At the DFT-PBEsol level, Cd1 Pb2 S2 Se1 (Cm) shows a heat of formation of -0.52 eV/atom.
At the DFT-HSE06 level, Pt3Cu (I4/mmm) (on the lattice of Co3Cu) shows a density of electronic states g(E) within roughly 0.2 eV on either side of the Fermi level of 0.638 states/eV per atom and a Fermi-surface average of vF of 4.993 10⁵ m/s.